{"formula": "α-Al2O3", "sg": "R-3c", "case": "C on O's site next to Ge on Al's site, charge +1, spin 1, about C1 symmetry, nucleus: Al with 5 O at 1.79 to 1.99 Å and 1 C at 2.19 Å, 2.19 Å from the atom with the most spin", "xc": "PBEsol on HSE06 geometries", "remark": "the isotropic part lacks core polarization", "a_iso(²⁷Al) [MHz]": 23.8, "²⁷Al anisotropic hyperfine constant b (A∥ = a + 2b) [MHz]": 5.40}
{"formula": "2H-aluminium nitride", "case": "N–Sc defect pair (N_i–Sc_Al), charge +1, spin 1, about Cs symmetry, nucleus: Al with 4 N at 1.84 to 1.91 Å, 2.6 Å from the atom with the most spin, mean of 2 alike", "xc": "HSE06 hybrid DFT", "remark": "the isotropic part lacks core polarization", "a_iso(²⁷Al) [MHz]": 26.8, "²⁷Al anisotropic hyperfine constant b (A∥ = a + 2b) [MHz]": 4.57}